First-principles data

formula	symmetry	theory	E_f [eV per atom]
CrMgY2O6	P2_1/c, no. 14	GGA-PBE	-2.90